- ZrTi2Fe3 (space group P4/mmm), (110) surface, 4.2 Å film: GGA-PBEsol surface energy 2.30 J/m2
- NiCl2 (space group P63mc), sheet, 3 layers: rVV10 hole effective mass (harmonic mean over directions) 0.887 m_e, largest atomic spin magnetic moment 1.490 μ_B